Computed values

CdBe4S3Se2 (R3m), (11-20) surface, 5.4 Å film
functional: DFT (r2SCAN)
mean distance to the nearest neighbour: 2.115 Å
distance between the film's outermost nuclei: 4.515 Å
shortest distance between two atoms: 2.010 Å

(110) anatase-type zirconia surface (I4_1/amd, tetragonal), 7.1 Å slab
functional: DFT-PBE
mean distance to the nearest neighbour: 2.006 Å
distance between the film's outermost nuclei: 5.912 Å
shortest distance between two atoms: 1.944 Å

Mo1 Se1 Te1 (Pm, monoclinic), freestanding sheet, 2 ML
functional: PBE+D3(BJ)
mean distance to the nearest neighbour: 2.590 Å
height between the outermost atoms: 10.52 Å
mean spacing of the layers: 6.754 Å

(0001) In3 Ni2 surface (P-3m1, trigonal), 10.7 Å slab
functional: DFT-PBE
mean distance to the nearest neighbour: 2.664 Å
distance between the film's outermost nuclei: 9.143 Å
shortest distance between two atoms: 2.633 Å

Cu (Fm-3m), (001) surface, 10.7 Å film
functional: DFT-PBEsol
mean distance to the nearest neighbour: 2.492 Å
distance between the film's outermost nuclei: 8.795 Å
shortest distance between two atoms: 2.480 Å

(001) Mg2 O3 Zn1 surface (Immm, orthorhombic), 17.9 Å slab
functional: DFT-PBEsol
mean distance to the nearest neighbour: 2.070 Å
distance between the film's outermost nuclei: 16.45 Å
shortest distance between two atoms: 1.997 Å

Mo2 S5 Se3 W2 (Cm, monoclinic), freestanding sheet, 2 ML
functional: r2SCAN+D3(BJ)
mean distance to the nearest neighbour: 2.431 Å
height between the outermost atoms: 9.659 Å
mean spacing of the layers: 6.356 Å

(100) α-LiSiNO surface, 7.9 Å slab
functional: DFT-PBE
mean distance to the nearest neighbour: 1.696 Å
distance between the film's outermost nuclei: 6.277 Å
shortest distance between two atoms: 1.585 Å

(10-10) WZ indium arsenide surface, 3.8 Å slab
functional: DFT-PBE
mean distance to the nearest neighbour: 2.641 Å
distance between the film's outermost nuclei: 2.048 Å
shortest distance between two atoms: 2.641 Å

(11-20) As1 Ga2 Sb1 surface (P3m1, trigonal), 4.2 Å slab
functional: DFT (r2SCAN)
mean distance to the nearest neighbour: 2.448 Å
distance between the film's outermost nuclei: 2.873 Å
shortest distance between two atoms: 2.395 Å

CrNiTe2 (Imm2), (010) surface, 17.1 Å film
functional: DFT-PBE
mean distance to the nearest neighbour: 2.649 Å
distance between the film's outermost nuclei: 16.86 Å
shortest distance between two atoms: 2.580 Å

rock-salt ScN (Fm-3m), (001) surface, 6.8 Å film
functional: DFT-PBE
mean distance to the nearest neighbour: 2.204 Å
distance between the film's outermost nuclei: 4.425 Å
shortest distance between two atoms: 2.194 Å

Pb5SSe2Te2 (R3m), (11-20) surface, 4.4 Å film
functional: DFT-PBEsol
mean distance to the nearest neighbour: 2.820 Å
distance between the film's outermost nuclei: 2.425 Å
shortest distance between two atoms: 2.697 Å

(001) orthorhombic lanthanum scandate surface (Pnma, orthorhombic), 11.3 Å slab
functional: DFT-PBEsol
mean distance to the nearest neighbour: 2.113 Å
distance between the film's outermost nuclei: 10.11 Å
shortest distance between two atoms: 1.965 Å

molybdenum trioxide-II (P2_1/m, monoclinic), freestanding sheet, 2 ML
functional: rev-vdW-DF2
mean distance to the nearest neighbour: 1.769 Å
height between the outermost atoms: 13.49 Å
mean spacing of the layers: 7.183 Å

(100) N5 Ti3 Zr2 surface (C2/m, monoclinic), 13.5 Å slab
functional: DFT-PBE
mean distance to the nearest neighbour: 2.080 Å
distance between the film's outermost nuclei: 12.27 Å
shortest distance between two atoms: 1.911 Å